First-principles data

Task: estimate the r2SCAN result for CsAu₄Se₃ (space group P4/mmm).
Answer: DOS(EF) 0.361 states/eV per atom

Task: estimate the PBE result for GaAlNP (space group Pmm2) (-1% [100] uniaxial strain).
Answer: DOS(EF) 0.044 states/eV per atom, ΔE vs. the undeformed cell 0.948 meV atom⁻¹ and σ (uniaxial, tension positive) -1.902 GPa

Q: What does rSCAN give for Hf₃Ti₃PtAl₂ (space group Amm2)?
A: The DOS(EF) is 0.826 states/eV per atom.

Q: What does r2SCAN give for Au₂ZnSnTe₄ (space group I-42m) ([110]–[001] shear strain: +1.12%)?
A: The DOS(EF) is 0.135 states/eV per atom.

Q: What does PBEsol give for PtNi₅ (space group C2/m)?
A: The DOS(EF) is 1.714 states/eV per atom, the spin polarization near EF is -80.15 % and the max. atomic spin moment ms is 0.689 μ_B.

Task: estimate the LDA result for TiSiS₂ (space group Pmm2).
Answer: DOS(EF) 0.171 states/eV per atom and mean Fermi velocity ⟨vF⟩ 4.064 10⁵ m/s

Task: estimate the r2SCAN result for MoReTe4 (space group P-6m2) (at 3 GPa) (remark: doubtful: the k-mesh, or the interpolation on it, may be too coarse).
Answer: DOS(EF) 0.317 states/eV per atom

Q: What does PBEsol give for A15 V₃Ga (space group Pm-3n) (at a pressure of 8 GPa)?
A: The DOS(EF) is 2.022 states/eV per atom.

Q: What does PBE give for Zr₂SiGe (space group Pmmm) (lattice parameters set to Ti₂SiGe values) (remark: doubtful)?
A: The DOS(EF) is 0.367 states/eV per atom.

Q: What does vdW-DF-cx give for CoNiSi (space group F-43m)?
A: The DOS(EF) is 1.614 states/eV per atom, the mean Fermi velocity ⟨vF⟩ is 1.754 10⁵ m/s, the spin polarization near EF is -62.91 % and the max. atomic spin moment ms is 0.978 μ_B.

Q: What does PBE give for Cr₂NbC₃ (space group P-3m1)?
A: The DOS(EF) is 0.792 states/eV per atom, the spin polarization near EF is 37.45 % and the max. atomic spin moment ms is 1.536 μ_B.

Task: estimate the LDA result for TlAl₇ (space group R-3m).
Answer: DOS(EF) 0.405 states/eV per atom

Q: What does PBEsol give for ZrHfC₂ (space group P4/mmm)?
A: The DOS(EF) is 0.141 states/eV per atom, the Hill shear modulus is 178.9 GPa, the isotropic Young's modulus in the Voigt–Reuss–Hill (VRH) scheme is 430.9 GPa, the elastic constant C11 is 474.3 GPa, the elastic constant C12 is 148.4 GPa and the elastic constant C13 is 105.1 GPa.

Task: estimate the LDA result for YCd₄PO₄ (space group P4/mmm).
Answer: DOS(EF) 0.011 states/eV per atom, Hill shear modulus 40.49 GPa, isotropic Young's modulus in the Voigt–Reuss–Hill (VRH) scheme 108.2 GPa, elastic constant C11 191.3 GPa, elastic constant C12 105.8 GPa and elastic constant C13 59.69 GPa

Task: estimate the PBEsol result for MnFePt2 (space group P4/mmm) (remark: not the ground state; doubtful).
Answer: DOS(EF) 1.256 states/eV per atom and mean Fermi velocity ⟨vF⟩ 2.946 10⁵ m/s

Task: estimate the LDA result for bcc Fe (space group Im-3m) (+1.5% uniaxial strain along [110]).
Answer: DOS(EF) 1.014 states/eV per atom, mean Fermi velocity ⟨vF⟩ 4.220 10⁵ m/s, spin polarization near EF 33.73 %, max. atomic spin moment ms 1.932 μ_B and σ (uniaxial, tension positive) 4.576 GPa
When unstrained Fe (Im-3m) is measured, the ordered moment is 2.2 μB (for Fe, polarized neutron diffraction).